Task: estimate the TASK result for an N vacancy near the SiO$_2$/GaN interface, polar faces of GaN (1.3 Å deep in GaN, interface 1, Ga-face (0001) GaN/SiO$_2$) (remark: one site in one model; the defect moves or rebonds away from this site; includes a wider rearrangement of the stack; the same calculation in HSE06 missed its lab check).
Answer: trap energy E$_T$ − E$_V$ for the +1/0 transition, with respect to the GaN valence band 2.11 eV and trap energy E$_T$ − E$_V$ for the 0/-1 transition, with respect to the GaN valence band 2.76 eV

Q: What does HISS give for vacant O site near the boundary between Al$_2$O$_3$ and GaN(0001) (Ga-face (0001) GaN/a-Al$_2$O$_3$ interface 1, site 3.6 Å into the Al$_2$O$_3$, bonded to 3 Al) (remark: one site in one model; a metastable level in HSE06; the same calculation in HSE06 missed its lab check)?
A: The trap energy E$_T$ − E$_V$ for the +1/0 transition, with respect to the GaN valence band is 3.18 eV.